DFT results

r2SCAN0 gives FrScO₂ (space group I4̄2d) a calculated minimum vertical band gap of 5.813 eV.
mBEEF gives WTe₂ (space group R3m) a calculated minimum vertical band gap of 1.077 eV.
r2SCAN gives Au3VTe4 (space group P-43m) (on the lattice of Ag3VTe4) a calculated minimum vertical band gap of 0.766 eV.
HSE06 gives Rb2ZrBr6 (space group I4/m) a calculated minimum vertical band gap of 3.943 eV.
r2SCAN gives zinc-blende MgSe (space group F-43m) (+1.2% biaxial strain in the (001) plane) a calculated minimum vertical band gap of 3.251 eV. In experiments on unstrained MgSe (zinc blende, F-43m), the band gap is 4.05 eV (300 K).
LDA (VWN) predicts that AlAg₂InO₄ (space group P3̄m1) (on the lattice of ScAg2InO4) has a calculated minimum vertical band gap of 1.354 eV.
HSE06 gives Sc₂B₃N₅ (space group I4̄m2) (at 2 GPa) a calculated minimum vertical band gap of 1.256 eV.
DD-PBE0 gives TaIrGe (space group F-43m) (+2.4% biaxial strain in the (110) plane, other dimensions held) a calculated minimum vertical band gap of 1.772 eV.
PBEsol predicts that Zr₃N₄ (space group R3̄m) has a calculated minimum vertical band gap of 1.033 eV. In the lab, Zr3N4 (cubic Th3P4 type, I-43d) shows a band gap of 1.6 eV (direct; spectroscopy combined with theory, soft X-ray spectroscopy).
PBE0 predicts that AuLiF₆ (space group R3̄) (on the lattice of AuAgF6) has a calculated minimum vertical band gap of 4.880 eV.
HSE06 predicts that Ga3BN2P2 (space group P-4m2) has a calculated minimum vertical band gap of 1.089 eV.
PBE0 gives ScGa2AlN4 (space group P-42m) a calculated minimum vertical band gap of 4.827 eV.